Computed values

We ran r²SCAN on AlP (F-43m) with 6.25% of the Al atoms replaced by Cd (1.5×10²¹ cm⁻³) (periodic array of neutral dopants, at the undoped r2SCAN lattice, no spin-orbit coupling) (remark: the same calculation in HSE06 missed its lab check) and found that its calculated change in the gap between the host-like VBM and CBM on doping is -0.106 eV.
We ran LAK on r²SCAN geometries on crystalline InGaZnO4 (R3m) containing 7.7×10²⁰ cm⁻³ of substitutional Tl on 6.25% of the Zn positions (crystal with Ga and Zn in separate layers, periodic array of neutral dopants, at the undoped r2SCAN lattice, no spin-orbit coupling) (remark: the same calculation in HSE06 missed its lab check) and found that its calculated change in the gap between the host-like VBM and CBM on doping is -0.140 eV.
When Zn2SnO4 (P4122) with Cl on 3.12% of the O sites (1.5×10²¹ cm⁻³) (periodic array of neutral dopants, site beside 3 Zn and 1 Sn, at the undoped r2SCAN lattice, site symmetry 1, no spin-orbit coupling) is calculated with HSE06 on r²SCAN geometries (remark: this method missed its lab check), the calculated change in the gap between the host-like VBM and CBM on doping is -0.108 eV.
When 1.3×10²¹ cm⁻³ Zn-doped SiC (polytype 4H, P63mc, C-site dopant fraction 2.78%) (periodic array of neutral dopants, site beside 4 Si (hexagonal), at the undoped r2SCAN lattice, site symmetry 3m, no spin-orbit coupling) is calculated with LAK on r²SCAN geometries (remark: not checked against measurements; another form is close in energy, and other methods may prefer it; other states lie between the host-like edges), the calculated change in the gap between the host-like VBM and CBM on doping is 0.187 eV.
We ran LAK on r²SCAN geometries on GaAlAs2 (P-4m2) with S on 6.25% of the As sites (1.4×10²¹ cm⁻³) (ordered alloy, periodic array of neutral dopants, at the undoped r2SCAN lattice, no spin-orbit coupling) (remark: the same calculation in HSE06 missed its lab check) and found that its calculated change in the gap between the host-like VBM and CBM on doping is -0.019 eV.
We ran r²SCAN on N-doped ZnTe (F-43m, 2.8×10²⁰ cm⁻³, 1.56% of Te sites substituted) (periodic array of neutral dopants, at the undoped r2SCAN+rVV10 lattice, no spin-orbit coupling) (remark: the same calculation in HSE06 missed its lab check) and found that its calculated change in the gap between the host-like VBM and CBM on doping is -0.322 eV.
We ran r²SCAN on Ti-doped GaAs (F-43m, 6.9×10²⁰ cm⁻³, 3.12% of Ga sites substituted) (periodic array of neutral dopants, at the undoped r2SCAN lattice, site symmetry -42m, no spin-orbit coupling) (remark: not checked against measurements; another form is close in energy, and other methods may prefer it; other states lie between the host-like edges) and found that its calculated change in the gap between the host-like VBM and CBM on doping is 0.159 eV.
When InAlP2 in space group P-4m2 doped to 6.8×10²⁰ cm⁻³ with S on the P sublattice (3.12% of sites) (ordered alloy, periodic array of neutral dopants, at the undoped r2SCAN lattice, no spin-orbit coupling) is calculated with LAK on r²SCAN geometries (remark: the same calculation in HSE06 missed its lab check), the calculated change in the gap between the host-like VBM and CBM on doping is 0.012 eV.
When germanium-doped Zn2SnO4 (P4122) (Ge on 6.25% of Sn sites, 7.7 × 10²⁰ Ge atoms per cm³) (periodic array of neutral dopants, at the undoped r2SCAN lattice, no spin-orbit coupling) is calculated with TASK on r²SCAN geometries (remark: the same calculation in HSE06 missed its lab check), the calculated change in the gap between the host-like VBM and CBM on doping is -0.008 eV.
We ran r²SCAN on cerium-doped GeO$_2$ in the rutile (P42/mnm) structure (Ce on 2.08% of Ge sites, 7.5×10²⁰ Ce atoms per cm³) (periodic charge-neutral dopants, lattice of the undoped crystal from r2SCAN, site point group mmm, no spin-orbit coupling) (remark: the same calculation in HSE06 missed its lab check; another form is close in energy, and other methods may prefer it) and found that its calculated change in the gap between the host-like VBM and CBM on doping is 0.128 eV.
We ran LAK on r²SCAN geometries on InGaZnO4 (R3m) with Ge on 4% of the In sites (4.9×10²⁰ cm⁻³) (crystal with Ga and Zn in separate layers, periodic array of neutral dopants, at the undoped r2SCAN lattice, no spin-orbit coupling) (remark: the same calculation in HSE06 missed its lab check) and found that its calculated change in the gap between the host-like VBM and CBM on doping is -0.065 eV.